Simulation summary

Task: estimate the r2SCAN result for the H-decorated dangling bond on an N atom bonded to two Ga and one Al near the interface between Al2O3 and the Al0.25Ga0.75N(0001) substrate (1.3 Å deep in Al0.25Ga0.75N, interface 2, N-face (000-1) Al0.25Ga0.75N/Al2O3) (remark: one site in one model; shallow levels aren't counted; a lower structure may be missing).
Answer: stable charge state q for E_F anywhere in the Al0.25Ga0.75N band gap 0.00 e